First-principles data

compound, space group, case, functional, remark, result
"SiO₂(101) (α-cristobalite, single SiOH: 4.9 nm⁻²)", -, "C atom (in a molecule with no bond to the surface; bonded to H, 2 C and Ir; C-C 1.43 to 1.52 Å, C-Ir 2.12 Å; one of 4 alike) of intact adsorbed (1,5-cyclooctadiene)(ethylcyclopentadienyl)iridium, at a coverage of 0.61/nm²", r2SCAN ΔSCF on r2SCAN+rVV10 geometries, not checked against measurements, "core-level C 1s binding-energy shift (relative to C bonded to H, 2 C and Ir in gaseous Ir(EtCp)(cod), a mean over 4 such atoms) 0.15 eV; initial-state part of the C 1s shift (relative to C bonded to H, 2 C and Ir in gaseous Ir(EtCp)(cod), a mean over 4 such atoms) 0.68 eV; final-state (screening) part of the C 1s shift (relative to C bonded to H, 2 C and Ir in gaseous Ir(EtCp)(cod), a mean over 4 such atoms) -0.53 eV"
pristine β-Si₃N₄(0001), -, "C atom (bonded to 3 H and N; C-N 1.47 Å; one of 9 alike) of intact adsorbed Ta(NMe2)5, at a coverage of 0.67/nm²", PBEsol ΔSCF on r2SCAN+rVV10 geometries, "not checked against measurements; the surface is metastable, as it has a lower form; at best metastable, as a reacted form is lower", core-level C 1s binding-energy shift relative to C bonded to 3 H and N in gaseous Ta(NMe2)5 0.96 eV
"H/Ge(100)-(2×1) (1 ML, one H per dimer atom)", -, "C atom (in CH3; bonded to 3 H, and to Ge of the surface) of reacted GaMe3 (split into C2H6Ga (on Ge) and CH3 (on Ge)), at a coverage of 0.78/nm²", r2SCAN ΔSCF on r2SCAN+rVV10 geometries, not checked against measurements; other products may be lower, C 1s core-level shift relative to C bonded to 3 H and Ga in gas-phase GaMe3 -0.55 eV; C 1s initial-state shift with respect to C bound to 3 H and Ga in the gas-phase GaMe3 molecule 1.50 eV; final-state relaxation contribution to the C 1s BE shift with respect to the C atom bonded to 3 H and Ga in the gas-phase TMG molecule -2.05 eV
hydroxylated hexagonal La₂O₃(0001) (10.0 OH/nm²), -, "C atom (in C3H8AlO2; bonded to 3 H and C; one of 2 alike) of the adsorbed product of the step O-AlMe(OiPr)* + H2O → O-Al(OH)(OiPr)* + CH4 (earlier: AlMe2(OiPr) monomer binds at O-H and loses Me as CH4), at a coverage of 0.83/nm²", PBEsol ΔSCF on r2SCAN+rVV10 geometries, "not checked against measurements; one of several forms of this termination; the surface is metastable, as it has a lower form; the product may have lower forms; a little less sure, as it converged slowly", C 1s BE shift from gas-phase Al(CH3)2(OiPr) (reference atom: C bonded to 3 H and C) -1.61 eV
pristine rhodium (111) substrate, -, "C atom (bonded to 3 H and N; one of 8 alike) of intact adsorbed Hf(NMe2)4, at a coverage of 1.01/nm²", PBEsol ΔSCF on r2SCAN+rVV10 geometries, not checked against measurements, "core-level C 1s binding-energy shift (relative to C bonded to 3 H and N in gaseous Hf(NMe2)4, a mean over 8 such atoms, after adding the adsorbate-free surface's work function) -0.34 eV"
"uncovered (100) face of Si₀.₅Ge₀.₅, reconstructed into asymmetric dimers with primitive (2×2) periodicity", -, "C atom (bonded to H and 2 O) of intact adsorbed HCOOH, at a coverage of 0.82/nm²", PBEsol ΔSCF on r2SCAN+rVV10 geometries, "not checked against measurements; one random arrangement of the alloy; less sure, as electrons probably drifted into a level that the hole pulls down", C 1s CLS (ref. C bonded to H and 2 O in HCOOH gas) -2.72 eV
hydroxylated m-HfO₂(1̄11) with terminal and bridging OH coverages of 2.3 and 2.3 nm⁻², -, "C atom (bonded to 2 H and 2 C; one of 2 alike) of intact adsorbed BuSH, at a coverage of 0.76/nm²", r2SCAN ΔSCF on r2SCAN+rVV10 geometries, not checked against measurements, "core-level C 1s binding-energy shift (relative to C bonded to 2 H and 2 C in gaseous BuSH, the lower in binding energy of 2 such) -0.78 eV; initial-state part of the C 1s shift (relative to C bonded to 2 H and 2 C in gaseous BuSH, the lower in binding energy of 2 such) 0.27 eV; final-state (screening) part of the C 1s shift (relative to C bonded to 2 H and 2 C in gaseous BuSH, the lower in binding energy of 2 such) -1.05 eV"
hydroxyl-terminated wurtzite ZnO(0001) with bridging OH at a surface density of 5.6 nm⁻², -, "C atom (bonded to H, O and 2 C) of intact adsorbed iPrOH, at a coverage of 0.92/nm²", r2SCAN ΔSCF on r2SCAN+rVV10 geometries, "not checked against measurements; the slab has an unscreened polarization field; at best metastable, as a reacted form is lower; a bond of the surface opens", "C 1s binding energy shift with respect to C bonded to H, O and 2 C in the free isopropanol molecule -2.17 eV; initial-state part of the C 1s shift (relative to C bonded to H, O and 2 C in gaseous iPrOH) -0.72 eV; final-state (screening) part of the C 1s shift (relative to C bonded to H, O and 2 C in gaseous iPrOH) -1.45 eV"
amorphous Al2O3 with 7.2 OH per nm², -, "C atom (bonded to 3 H and N; one of 6 alike) of intact adsorbed ZrCp(NMe2)3, coverage 0.45 per nm²", r2SCAN ΔSCF on r2SCAN+rVV10 geometries, "not checked against measurements; one small patch, and a learned potential made the glass; the surface is metastable, as it has a lower form; at best metastable, as a reacted form is lower; a bond of the surface opens", C 1s core-level shift relative to C bonded to 3 H and N in gas-phase ZrCp(NMe2)3 0.02 eV; initial-state part of the C 1s shift (relative to C bonded to 3 H and N in gaseous ZrCp(NMe2)3) 0.65 eV; final-state contribution to the C 1s core-level binding-energy shift relative to C bonded to 3 H and N in gas-phase ZrCp(NMe2)3 -0.63 eV
"H/Ru(0001) (1 ML, fcc hollow)", -, "C atom (bonded to N and 3 C; one of 2 alike) of intact adsorbed SiH2(NHtBu)2, at a coverage of 0.63/nm²", r2SCAN ΔSCF on r2SCAN+rVV10 geometries, "not checked against measurements; at best metastable, as a reacted form is lower; a charge-transfer final state, so the main line may lie higher", "core-level C 1s binding-energy shift (relative to C bonded to N and 3 C in gaseous SiH2(NHtBu)2, after adding the adsorbate-free surface's work function) -0.41 eV; final-state (screening) part of the C 1s shift (relative to C bonded to N and 3 C in gaseous SiH2(NHtBu)2, after adding the adsorbate-free surface's work function) -1.42 eV"
pristine copper (111) substrate, -, "C atom (bonded to 2 H, N and C; one of 2 alike) of intact adsorbed HNEt2, at a coverage of 1.14/nm²", RPBE ΔSCF on r2SCAN+rVV10 geometries, not checked against measurements; the hole is probably overscreened in this small cell, "core-level C 1s binding-energy shift (relative to C bonded to 2 H, N and C in gaseous HNEt2, after adding the adsorbate-free surface's work function) -0.77 eV"
clean MgO(100) slab, -, "C atom (bonded to O and 2 C, and to O of the surface) of intact adsorbed hexafluoroacetylacetone (enol), at a coverage of 0.71/nm²", PBEsol ΔSCF on r2SCAN+rVV10 geometries, "not checked against measurements; at best metastable, as a reacted form is lower; a bond of the surface opens", "chemical shift in C 1s binding energy against C bonded to O and 2 C in gaseous 1,1,1,5,5,5-hexafluoro-2,4-pentanedione (bonds of 1.23, 1.43 and 1.54 Å to heavy atoms) -1.32 eV"
nitrided 4H-SiC/SiO₂ stack with (0001) and (000-1) interfaces, -, C atom (bonded to 1 H at 1.09 Å and 3 Si at 1.84 to 1.95 Å; bonded to the added H; 0.8 Å into the 4H-SiC from the interface at the C face (000-1) of 4H-SiC) at interstitial H (charge -1; 0.2 Å into the amorphous SiO2 from the interface at the C face (000-1) of 4H-SiC) in a stack, PBEsol ΔSCF on HSE06 geometries, atoms' shifts narrowly missed their lab check; one small model of the interface; atoms move off their sites, C 1s BE shift vs. the same atom without the defect -2.39 eV; initial-state contribution to the C 1s core-level shift relative to the same atom without the defect -2.53 eV; contribution of final-state screening to the carbon 1s XPS shift compared with the same atom without the defect 0.14 eV
clean TiN(100) slab, -, "C atom (in C12H29N3Ta; bonded to N and 3 C) of the adsorbed product of the step Ta(NtBu)(NEt2)3 → Ta(NtBu)(NEt2)2* + NEt2*, at a coverage of 0.86/nm²", RPBE ΔSCF on r2SCAN+rVV10 geometries, not checked against measurements; the product may have lower forms; the hole is probably overscreened in this small cell, "core-level C 1s binding-energy shift (relative to C bonded to N and 3 C in gaseous Ta(NtBu)(NEt2)3, after adding the adsorbate-free surface's work function) -1.07 eV"
4H-silicon carbide, "P6₃mc, #186", "silicon-site germanium paired with silicon-site vanadium, 4H polytype, charge +1, on the Si site with 4 C at 1.89 to 1.90 Å and the Si site with 4 C at 1.88 to 1.89 Å, atom: C with 2 Si at 1.89 Å, 1 V at 1.92 Å and 1 Ge at 1.99 Å, 1.9 Å from the defect", HSE06 ΔSCF on r2SCAN geometries, such values missed their lab check, C 1s core-level shift relative to the same site in the perfect crystal 0.58 eV; C 1s core-level binding energy shift relative to the average over C sites in the perfect crystal 0.61 eV